Computed values

## palladium monosilicide (PdSi) (space group Pnma, orthorhombic)
PBEsol on rescaled r2SCAN geometries results
Fermi-level density of states D(E_F) of the bulk crystal: 0.260 states/(eV atom)

## fluorinated m-ZrO₂(1̄11) with 18.0 F/nm², ligand transfer F* + SiCl4 → Cl* + SiFCl3, which hands Cl to a top Zr atom (originally bonded to 5 F and 3 O; already with 1 Cl in place of as many F), 1.33 nm² cell
r2SCAN+rVV10 results
remark: the product has a lower form; the starting surface has a lower form; the surface is metastable, as it has a lower form
ΔZPE of reaction (separated reactants → separated products): 0.01 eV

## a-In-Zn-O (cation ratio In:Zn = 2:1), In atom (bonded to 5 O; 3.12 Å from the defect) at interstitial H (charge +1; as a hydroxyl; nearest metals Zn at 2.4 Å, Zn at 2.5 Å, Zn at 2.5 Å, In at 2.8 Å and Zn at 2.9 Å)
r²SCAN results
remark: such values missed their lab check, which had only other elements; a learned potential made the glass
C_Q (e²qQ/h) of ¹¹⁵In: 192 MHz
asymmetry parameter of the nuclear quadrupole interaction: 0.63

## a shorted capacitor of wurtzite AlN (0001) between IrAl(110) electrodes, 8 cation planes thick, CsCl-type IrAl strained to fit the film, abrupt single-domain model, polarized from bottom to top, with one N moved from the film's outermost layer into the electrode at the bottom interface, one per 83 Å², neutral cell, planes counted from the interface that the polarization points away from
r2SCAN+rVV10 results
remark: not checked against measurements; the electrode is strained by up to 5.8%; an electrode reconstructed; the defect may be spread over several sites
N(E_F) in cation plane 8: 0.015 per eV per cation

## the reaction RuH2(PF3)4* → RuH2(PF3)3* + PF3* on Al-terminated RuAl(100) precovered with 14.9 Al per nm², 1.61 nm² cell
rev-vdW-DF2 results
remark: this method missed its lab check on clean surfaces' barriers; the layer is metastable
E_TS − E_IS, with the adsorbed reactant as initial state: 0.66 eV
E_TS relative to the gas-phase reactant: 0.03 eV

## gas-phase protolysis TiH2CpCl + H2 → TiH3Cp + HCl
collision-limit rate theory on r2SCAN-D4//ωB97X-D3(BJ) results
remark: the same calculation in ωB97M-V missed its lab check on rates; no saddle was found, and the real rate may be far lower
upper bound on log10(k_∞/cm³ molecule⁻¹ s⁻¹) at 100 °C: -38.1
upper bound on log10(k_∞/cm³ molecule⁻¹ s⁻¹) at 200 °C: -31.6
upper bound on log10(k_∞/cm³ molecule⁻¹ s⁻¹) at 300 °C: -27.4
upper bound on log10(k_∞/cm³ molecule⁻¹ s⁻¹) at 400 °C: -24.5

## an O vacancy with added H near the interface of amorphous HfO2 on amorphous SiO2, 0.3 Å into the amorphous HfO2 from interface 1
HISS results
remark: one site in one model; its depth differs with its charge; not checked against measurements
binding energy E_b referenced to an isolated H atom, positive for a bound state, with the defect charge unchanged at -1: 3.48 eV
binding energy of H relative to a free H atom (positive if bound), Fermi level at the CBM of amorphous HfO₂: 2.83 eV

## Hf(CH₃O)(CH₃)* → Hf(CH₃O)* + CH₃* on Hf/N-terminated HfN(100)
harmonic transition-state theory on r2SCAN+rVV10//rev-vdW-DF2 results
remark: the same calculation in rev-vdW-DF2 missed its lab check on barriers
log10(k_f/s⁻¹) at 200 °C: -3.6
log10(k_f/s⁻¹) at 300 °C: -0.7
log10(k_f/s⁻¹) at 400 °C: 1.4
log10 of the reverse reaction rate per site in s⁻¹ at unit coverages and 300 °C: 6.3

## trinickel silicide (Ni₃Si) (space group Pm3̄m, cubic), Cu diffusion by exchange with a vacancy, on Ni's site, paired with a vacancy of Ni
optB86b-vdW on r2SCAN geometries results
remark: the same calculation in r2SCAN missed its lab check; an upper bound
activation energy of diffusion at a fixed vacancy concentration: 0.91 eV

## hydroxylated anatase TiO2(001), with 4.7 terminal OH per nm², Zr atom (in C11H24N3Zr; bonded to 3 N and 5 C, and to O of the surface) of reacted ZrCp(NMe2)3 (turned into C11H24N3Zr (with H from the slab, on O)), coverage 0.78 per nm²
r2SCAN+rVV10 results
remark: the real surface's full reconstruction is left out; other products may be lower
minimum Zr–N bond length: 2.02 Å
largest bond length d(Zr–N): 2.50 Å
minimum Zr–C bond length: 2.52 Å
largest bond length d(Zr–C): 2.54 Å
Zr–O(surf) bond length: 2.33 Å
height h above the top non-H atom of the adsorbate-free slab: 2.5 Å

## tetragonal germania, Mo(Ge) defect, charge +1, spin 1/2, about D2h symmetry, nucleus: O with 3 Ge at 1.87 to 1.91 Å, 4.42 Å from the atom with the most spin, mean of 8 alike
r2SCAN on HSE06 geometries results
C_Q(¹⁷O): 7.83 MHz
atomic spin population (Voronoi partitioning): 0.002 electrons

## the aqueous cleavage of the Si-N bond of SiF3-N(SiH3)2 (a cluster model of silicon nitride) by acid hydrolysis with H3O⁺, 6 further explicit waters, etchant at 1 mol/L, associative path
ωB97M-V/SMD//B3LYP-D4 results
remark: this method missed its lab check; probably too high, as the hydronium must stay beside the bond
TS4 Gibbs energy ΔG referenced to the separate reactants at 25 °C (Si–N bond rupture): 19.6 kJ/mol
ΔG of the product complex vs. separated reactants (25 °C): -7.3 kJ/mol